Simulation summary

(0001) Al2 Hg1 Se2 surface (P-3m1, #164) by r2SCAN+rVV10 -> VBM depth below vacuum 5.68 eV
O25 V1 W8 (P2₁/m, #11) by r²SCAN -> density 6.89 g/cm³, E_compound − E_competing phases 25 meV per atom, cohesion energy 6.42 eV per atom, DOS at E_F 0.11 per eV per atom
ordered Ta₄Se₃.₅S₃.₅ (R3, #146) by r2SCAN+rVV10 -> net magnetic moment μ 0.00 Bohr magnetons per atom
Co1 Mn3 O7 Zn3 (P6₃, #173) by r²SCAN -> V/N 12.3 Å3/atom
Lu2O3 (R-3c) by HSE06 -> formation enthalpy -3.63 eV per atom [lab value: Lu2O3 (cubic, Ia-3): formation enthalpy -1878.2 kJ/mol (298 K)]
CuBS2 (I-42d) by r²SCAN -> elastic shear modulus 69 GPa, elastic modulus (E) 175 GPa
As5 Ge7 (Pbam, #55) by r²SCAN -> V/N 29.5 Å3/atom
Li1 Mg2 N6 Ta1 Zr2 (Fdd2, #43) by r²SCAN -> formation enthalpy -1.50 eV per atom
Al1 O14 P4 V1 (P2₁, #4) by PBE0 -> V/N 12.2 Å3/atom
Sc3Ti3N5 (C2/m) by r²SCAN -> bulk modulus B_0 206 GPa
(112) Hf1 La1 O6 Sc1 Sr1 surface (Pc, #7) by r²SCAN -> surface formation energy 1.35 J/m2
B7 F64 Gd1 Sb8 (Pm, #6) by HSE06 -> calculated bandgap 5.13 eV
cubic cesium lithium molybdate by r2SCAN+rVV10 -> V/N 20.9 Å3/atom
Pb1 S2 Sr1 (I4₁/amd, #141) by DD-r2SCANH with spin-orbit coupling -> lowest direct band-to-band transition energy minus band gap in DD-r2SCANH 0.00 eV
Mg15 O20 Ti1 V4 (P-1, #2) by r2SCAN+U -> bulk modulus B_0 170 GPa
tetragonal strontium nickel molybdate by r2SCAN+U -> net magnetic moment μ 0.00 Bohr magnetons per atom
(101) Ba1 N5 Re1 W3 surface (P4mm, #99) by r2SCAN+rVV10 -> surface formation energy 1.78 J/m2
As2 O10 Sr1 V2 (P2₁2₁2₁, #19) by r2SCAN+U -> bulk modulus B_0 87 GPa
Au1 In2 (Fm-3m, #225), H interstitial by r²SCAN (remark: in a cell of 12 atoms) -> binding energy of a single interstitial H atom -0.94 eV, volume change on inserting one H atom 8.8 Å^3
Ag1 Ta5 (C2/m, #12) by r²SCAN -> formation enthalpy 0.03 eV per atom
Au2 Ga1 In1 O4 (P-3m1, #164) by HSE06 -> formation enthalpy -1.05 eV per atom
O6 Sn2 Zr1 (Pbcn, #60) by r²SCAN -> formation enthalpy -2.46 eV per atom
ordered CdSe₀.₇₅S₀.₂₅ (Pmn2₁, #31) by DD-r2SCANH with spin-orbit coupling -> lowest direct band-to-band transition energy minus band gap in DD-r2SCANH 0.00 eV
Al11 B14 Mo14 (Cmmm, #65) by r²SCAN -> density 6.70 g/cm³, E_compound − E_competing phases 32 meV per atom, cohesion energy 5.70 eV per atom, DOS at E_F 0.28 per eV per atom